First-principles data

| compound | symmetry | system | functional | remark | result |
|---|---|---|---|---|---|
| zinc-blende GaAs | F-43m | Pt on Ga's site, in its lowest form at each charge | DD-r²SCAN | the spin is unsure | one third of the trace of the isotropic elastic dipole tensor, Tr(P)/3, in the 0 charge state (positive if the defect expands the lattice) 0.1 eV |
| InP | - | K_i, at the energy minimum of the migration path | HSE06 | the same calculation in r2SCAN missed its lab check | triply degenerate eigenvalue of the elastic dipole tensor (q = +1, E_F = E_v, > 0 for dilatation of the crystal) 11.3 eV |
| Au | Fm-3m | interstitial C, in the lowest form on its migration path | r²SCAN | the same calculation in PBEsol missed its lab check | isotropic elastic dipole (positive for lattice expansion) 13.0 eV |
| CdTe | - | P_Te, most stable geometry for each charge state | HSE06 | not checked against measurements | triply degenerate eigenvalue of the elastic dipole tensor (q = -1, E_F = E_v, > 0 for dilatation of the crystal) -5.7 eV |
| bcc Fe | - | Mg_Fe | PBEsol | the same calculation in RPBE missed its lab check | isotropic elastic dipole (positive for lattice expansion) 4.7 eV |
| zinc-blende ZnSe | F-43m | Co on Zn's site, in its lowest form at each charge | r²SCAN | not checked against measurements | one third of the trace of the isotropic elastic dipole tensor, Tr(P)/3, in the 0 charge state (positive if the defect expands the lattice) -0.9 eV |
| zinc-blende AlAs | F-43m | interstitial In, in the lowest form on its migration path | HSE06 | a rival form or path lies close; not checked against measurements | triply degenerate eigenvalue of the elastic dipole tensor (q = +1, E_F = E_v, > 0 for dilatation of the crystal) 11.6 eV |
| cassiterite (SnO2) | - | Be_i, at the energy minimum of the migration path | r²SCAN | not checked against measurements | triply degenerate eigenvalue of the elastic dipole tensor (q = +2, E_F = E_v, > 0 for dilatation of the crystal) 4.3 eV |
| GaP | - | Hf_i, at the energy minimum of the migration path | HSE06 | not checked against measurements | triply degenerate eigenvalue of the elastic dipole tensor (q = +4, E_F = E_v, > 0 for dilatation of the crystal) 19.7 eV |